Computed values

* IrSi [Pnma], added Nb atom, having taken the site of one Ir, which it pushed off: DFT (r2SCAN) q_Bader(Nb) 1.54 e, Nb magnetic moment 0 μB, V_rel 25.5 Å^3, d_min(Nb-Ir) 2.63 Å, d_min(Nb-Si) 2.65 Å
* Nb at an Ti site in a-Ti47N33O20, averaged over sites: DFT (r2SCAN) (remark: a learned potential made the glass) QTAIM charge of Nb 1.64 e, Bader volume of Nb 12.3 Å^3, atomic magnetic moment of Nb 0 μB, distance from Nb to its nearest neighbor 2.09 Å
* lone Nb adatom on a suspended h-BN sheet, one layer thick, with one SW defect, relaxed adsorption geometry, approach from above: r2SCAN+rVV10 (remark: the atom heals the defect) QTAIM charge of Nb 0.69 e, Hirshfeld magnetic moment of Nb 2.66 μB, total spin moment of the cell 3 μB, shortest Nb–N interatomic distance 2.22 Å, shortest Nb–B interatomic distance 2.27 Å
* Os [P63/mmc], vacancy-mediated Nb diffusion, Os-site substitutional–vacancy pair, vacancy also on the Os site: DFT (r2SCAN) niobium Bader net charge in the minimum-energy state 1.44 e, magnetic moment of the niobium atom in the minimum-energy configuration 0 μB, ΔV_rel (ground state) -0.8 Å^3, d_min(Nb-Os) in the lowest-energy configuration 2.67 Å